First-principles data

reaction MoH2Cp2(g) + 2 CH3CH(CH3)OH(g) → Mo(s) + 2 cyclo[CH2CH2CH2CHCH](g) + 2 CH3C(CH3)O(g) | ωB97M(2) with measured sublimation enthalpies (remark: the same calculation in ωB97M-V missed its lab check) | reaction enthalpy ΔH at T = 298 K: -0.70 eV
the reaction Ru(EtCp)2(g) + 28 H2O(g) → Ru(s) + 14 CO2(g) + 37 H2(g) | ωB97M-V with measured sublimation enthalpies (remark: this method missed its lab check) | reaction enthalpy ΔH at T = 298 K: 12.63 eV
the reaction RhH(PF3)4(g) + SiHCl3(g) + 1/2 H2(g) → RhSi(s) + 4 PF3(g) + 3 HCl(g) | CCSD(T) with measured sublimation enthalpies and rev-vdW-DF2's formation energy of the solid | reaction enthalpy ΔH at T = 298 K: 2.40 eV
reaction Ru(tmm)(CO)3(g) + 1/2 Si2H6(g) → RuSi(s) + 2 C2H4(g) + 3 CO(g) + 1/2 H2(g), tmm: trimethylenemethane | ωB97M(2) with measured sublimation enthalpies and rev-vdW-DF2's formation energy of the solid (remark: the same calculation in ωB97M-V missed its lab check) | reaction enthalpy ΔH at T = 298 K: 0.64 eV
overall reaction Ni(PF3)4(g) + 2 SiH3N(CH3)2(g) = NiSi2(s) + 4 PF3(g) + 2 CH3NCH2(g) + 4 H2(g) | CCSD(T) with measured sublimation enthalpies and rev-vdW-DF2's formation energy of the solid | reaction enthalpy ΔH at T = 298 K: 2.98 eV
reaction Rh(C2H4)2Cp(g) + 20 O3(g) → Rh(s) + 9 CO2(g) + 9/2 H2(g) + 20 O2(g) + 2 H2O(g) | ωB97M-V with measured sublimation enthalpies (remark: this method missed its lab check) | reaction enthalpy ΔH at T = 298 K: -81.25 eV
reaction TiCpCl3(g) + 15/2 [AlH(CH3)2]2(g) → Al3Ti(s) + AlCp(g) + 10 Al(CH3)3(g) + AlCl3(g) + 15/2 H2(g) | ωB97M-V with measured sublimation enthalpies and rev-vdW-DF2's formation energy of the solid (remark: this method missed its lab check) | reaction enthalpy ΔH at T = 298 K: 4.49 eV
the reaction Ta(CH3O)5(g) + 2 SiH2I2(g) → TaSi2(s) + 5 CO(g) + 15/2 H2(g) + 4 HI(g) | ωB97M(2) with measured sublimation enthalpies and rev-vdW-DF2's formation energy of the solid (remark: the same calculation in ωB97M-V missed its lab check) | reaction enthalpy ΔH at T = 298 K: 9.80 eV
the reaction Ir(MeCp)(chd)(g) + 9/4 CH3OH(g) → Ir(s) + 6 C2H4(g) + 9/4 CO(g), chd: 1,3-cyclohexadiene | CCSD(T) with measured sublimation enthalpies | reaction enthalpy ΔH at T = 298 K: 3.22 eV
reaction Ni(CH2CHCH2)2(g) + 3 AlH(CH3)2(g) → NiAl3(s) + 6 C2H2(g) + 19/2 H2(g) | ωB97M-V with measured sublimation enthalpies and rev-vdW-DF2's formation energy of the solid (remark: this method missed its lab check) | reaction enthalpy ΔH at T = 298 K: 10.91 eV
reaction 10 Al(CH3)2Cl(g) + TiF4(g) + 7/2 H2(g) → TiAl(s) + 4 Al(CH3)2F(g) + 5 Al(CH3)Cl2(g) + 7 CH4(g) | ωB97M-V with measured sublimation enthalpies and rev-vdW-DF2's formation energy of the solid (remark: this method missed its lab check) | reaction enthalpy ΔH at T = 298 K: -4.79 eV
reaction 4/3 AlH3(N(CH3)3)(g) + 1/2 [RhCl(CO)2]2(g) → RhAl(s) + 1/3 AlCl3(g) + 4/3 N(CH3)3(g) + 2 CO(g) + 2 H2(g) | ωB97M-V with measured sublimation enthalpies and rev-vdW-DF2's formation energy of the solid (remark: this method missed its lab check) | reaction enthalpy ΔH at T = 298 K: -2.43 eV
net reaction Ni(PF3)4(g) + SiH2I2(g) = NiSi(s) + 4PF3(g) + 2HI(g) | ωB97M(2) with measured sublimation enthalpies and rev-vdW-DF2's formation energy of the solid (remark: the same calculation in ωB97M-V missed its lab check) | reaction enthalpy ΔH at T = 298 K: 3.84 eV
reaction Ir(CH2CHCH2)3(g) + 3/2 Al(CH3)2Cl(g) → IrAl(s) + 1/2 AlCl3(g) + 3 CH3CHCH2(g) + 3/2 C2H2(g) + 3/2 H2(g) | ωB97M(2) with measured sublimation enthalpies and rev-vdW-DF2's formation energy of the solid (remark: the same calculation in ωB97M-V missed its lab check) | reaction enthalpy ΔH at T = 298 K: 1.58 eV
the reaction Ti(N(CH3)2)4(g) + 2 SiCl4(g) + 2 H2(g) → TiSi2(s) + 4 CH3NCH2(g) + 8 HCl(g) | ωB97M-V with measured sublimation enthalpies and rev-vdW-DF2's formation energy of the solid (remark: this method missed its lab check) | reaction enthalpy ΔH at T = 298 K: 9.77 eV
the reaction 2 MoOCl4(g) + 7/6 Si3H8(g) → MoSi2(s) + MoO2Cl2(g) + 3/2 SiCl4(g) + 14/3 H2(g) | ωB97M-V with measured sublimation enthalpies and rev-vdW-DF2's formation energy of the solid (remark: this method missed its lab check) | reaction enthalpy ΔH at T = 298 K: -8.24 eV
reaction Co(CH2CHCH2)(CO)3(g) + 4 SiH3Cl(g) → CoSi2(s) + CH3CHCH2(g) + 2 SiCl2(g) + 3 CO(g) + 11/2 H2(g) | ωB97M(2) with measured sublimation enthalpies and rev-vdW-DF2's formation energy of the solid (remark: the same calculation in ωB97M-V missed its lab check) | reaction enthalpy ΔH at T = 298 K: 4.46 eV